Calculated properties

r²SCAN+D3(BJ)-ATM run on Zr2TaNbO8F2 [P2], +1.5% biaxial strain in the (001) plane finished: volume = 13.5 Å³ per atom
r²SCAN run on calcium pernitride (CaN2) [No. 139] finished: volume = 12.7 Å³ per atom
MACE-MPA-0 (machine-learned potential) run on dihafnium sulfide (Hf2S) [No. 194], -0.75% (0001) biaxial strain finished: volume = 19.4 Å³ per atom
HSE12s run on B3W2 [No. 44] finished: volume = 9.6 Å³ per atom
BEEF-vdW run on AgAl2LiSe3Te [No. 8] finished: volume = 26.1 Å³ per atom
MACE-MPA-0+D3(BJ) (machine-learned potential) run on wolframite-type ScNbO4 [P2/c] finished: volume = 11.8 Å³ per atom
LDA run on InSiTe3 [P-31m], +1.6% biaxial strain in the (0001) plane finished: volume = 30.0 Å³ per atom
r²SCAN run on ScAlN2 [I41/amd] finished: volume = 10.0 Å³ per atom
GAM run on Pb3SeSnTe3 [No. 123], +3% (001) biaxial strain finished: volume = 38.6 Å³ per atom
r²SCAN run on Be2SSe [I-42d], at 16 GPa finished: volume = 13.7 Å³ per atom
PBEsol run on CaGeIr2Si [No. 107], -1% (100) biaxial strain finished: volume = 16.8 Å³ per atom
PBEsol run on Ga6MgZr [No. 123] finished: volume = 17.0 Å³ per atom
r²SCAN run on Cd2S3Zn [No. 156] finished: volume = 23.4 Å³ per atom
PBEsol run on CaMgSe2 [P4/mmm] finished: volume = 23.0 Å³ per atom
r²SCAN run on LiScPtSi [F-43m], -2% biaxial strain in the (001) plane finished: volume = 14.5 Å³ per atom
PBEsol run on NaLi2BiI6 [R3], -1.5% biaxial strain in the (0001) plane finished: volume = 33.8 Å³ per atom
HISS run on GaMnSi [No. 139], -2% (001) biaxial strain finished: volume = 12.5 Å³ per atom
HSE06 run on AgPt6Sb [No. 225] finished: volume = 15.9 Å³ per atom
HSE06 run on Ba3MoO6 [No. 12] finished: volume = 16.7 Å³ per atom
PBEsol run on CSc3 [No. 166] finished: volume = 19.1 Å³ per atom
r²SCAN run on AlGaO8Sb2 [No. 3], -1% (001) biaxial strain finished: volume = 10.1 Å³ per atom
PBEsol run on GaPt2Sc3 [No. 71] finished: volume = 18.3 Å³ per atom
PBEsol run on AgAlMg2Se4 [No. 121] finished: volume = 25.1 Å³ per atom
r²SCAN run on PtCu4 [I4/m] finished: volume = 12.3 Å³ per atom